Computed values

Calculations on LaPb2NaSe4 (space group P2/m) with r²SCAN + spin-orbit coupling yield a valence-band spin splitting Δ_v of 0.00 meV, a valence-band spin-splitting strength α_v of 0.00 eV Å, a conduction band spin-splitting energy of 0.00 meV and a linear spin-splitting coefficient of the conduction band of 0.00 eV Å.